Simulation summary

Calculations on HfNi₄Cu (F4̄3m, #216) with r2SCAN meta-GGA yield a computed band gap including spin-orbit coupling of 0.00 eV. Calculations on La₄TaN₅ (I4, #79) with HSE06 hybrid DFT yield a computed band gap including spin-orbit coupling of 0.00 eV. With r2SCAN meta-GGA, we obtain for MgPd₁₄Sn (P4/mmm, #123) a computed band gap including spin-orbit coupling of 0.00 eV. Calculations on Zr₂AuAl (I4/mmm, #139) with r2SCAN meta-GGA yield a computed band gap including spin-orbit coupling of 0.00 eV. Calculations on KPuIrO6 (C2/m) with r2SCAN meta-GGA yield a computed band gap including spin-orbit coupling of 0.00 eV. With r2SCAN meta-GGA, we obtain for Pt₄Cu₃B₃ (I4̄3d, #220) a computed band gap including spin-orbit coupling of 0.00 eV. With r2SCAN meta-GGA, we obtain for La₂Pm₃PuN₆ (C2/m, #12) (remark: 4f levels left out) a computed band gap including spin-orbit coupling of 0.00 eV. Calculations on Cr₂Rh₆Ir (C2/m, #12) with r2SCAN meta-GGA yield a computed band gap including spin-orbit coupling of 0.00 eV. Calculations on Ba2Au3Sn4As (P-4m2) with r2SCAN meta-GGA yield a computed band gap including spin-orbit coupling of 0.00 eV. With HSE06 hybrid DFT, we obtain for Sn₄Bi (P2₁/c, #14) a computed band gap including spin-orbit coupling of 0.00 eV. With r2SCAN meta-GGA, we obtain for Au₇Sn₅ (P1̄, #2) a computed band gap including spin-orbit coupling of 0.00 eV. Calculations on Rb₄MgU₃O₁₂ (Im3̄m, #229) with HSE06 hybrid DFT yield a computed band gap including spin-orbit coupling of 3.19 eV. Calculations on Th₇Os₃ (P6₃mc, #186) with r2SCAN meta-GGA yield a computed band gap including spin-orbit coupling of 0.00 eV. In experiments on it, the band gap is 0 eV (D10_2, a metal, no gap). Calculations on Sc₃Ru₂PtGa₃ (P6̄2m, #189) with r2SCAN meta-GGA yield a computed band gap including spin-orbit coupling of 0.00 eV. With r2SCAN meta-GGA, we obtain for BaCa4Au2 (P21/m) a computed band gap including spin-orbit coupling of 0.00 eV. With r2SCAN meta-GGA, we obtain for TaV₂W₂Si₁₀ (I4/mmm, #139) a computed band gap including spin-orbit coupling of 0.00 eV. With r2SCAN meta-GGA, we obtain for CaHf₂Rh₃ (P4/mmm, #123) a computed band gap including spin-orbit coupling of 0.00 eV. Calculations on AcTl₃ (Pm3̄m, #221) with r2SCAN meta-GGA yield a computed band gap including spin-orbit coupling of 0.00 eV. With HSE06 hybrid DFT, we obtain for LaIrPdAs₂ (P4/nmm, #129) a computed band gap including spin-orbit coupling of 0.00 eV. With r2SCAN meta-GGA, we obtain for ZrTiMoIr (F4̄3m, #216) a computed band gap including spin-orbit coupling of 0.00 eV. Calculations on Y₂AuSi (P2₁/m, #11) with r2SCAN meta-GGA yield a computed band gap including spin-orbit coupling of 0.00 eV. Calculations on TaNiTe₅ (Cmcm, #63) with HSE06 hybrid DFT yield a computed band gap including spin-orbit coupling of 0.00 eV. With r2SCAN meta-GGA, we obtain for Mg₈Pt₂Cu (Immm, #71) a computed band gap including spin-orbit coupling of 0.00 eV. With r2SCAN meta-GGA, we obtain for La₂MgNi₄Sb₃ (P4̄m2, #115) a computed band gap including spin-orbit coupling of 0.00 eV.